Calculated properties

Na4LiBr5 [R-3m] by r²SCAN+rVV10 -> avg. Bader charge (Na) 0.87 e, avg. Bader charge (Li) 0.92 e, avg. Bader charge (Br) -0.88 e